a C vacancy with added 2 H near the interface of nitrided SiO2 on the polar faces of 4H-SiC, 3.8 Å into the 4H-SiC from interface 1, the Si face, (0001), of 4H-SiC against nitrided SiO2 / TASK (remark: one site in one model; the same calculation in HSE06 missed its lab check) / transition level above valence band of 4H-SiC (+2/+1): 1.24 eV / transition level above valence band of 4H-SiC (+1/0): 1.33 eV / transition level above valence band of 4H-SiC (0/-2): 2.73 eV